Computed values

[hybrid DFT (HSE06)] AlN, molybdenum-for-aluminum substitution (Mo_Al), charge 0, spin 1/2, about Cs symmetry, nucleus: Al with 4 N at 1.86 to 1.90 Å, 3.23 Å from the atom with the most spin, mean of 2 alike (remark: the ground state is unsure): quadrupole coupling constant CQ(²⁷Al) = -1.77 MHz, EFG asymmetry parameter η = 0.77, net spin within the atom's Voronoi cell = 0.001 electrons, net s-electron spin within the atom's projector augmented-wave sphere = 0.001 electrons, integrated p spin density inside the atomic PAW sphere = 0.001 electrons